Computed values

[r²SCAN+rVV10] HfCp(NMe2)3 adsorbed on β-Si3N4(0001) with 6.0 F and 6.0 NH per nm², coverage 0.67 per nm², intact: Bader charge on the adsorbate (net, positive for electron loss) = 0.04 e, adsorption-induced change in vacuum level, ΔE_vac = -0.05 eV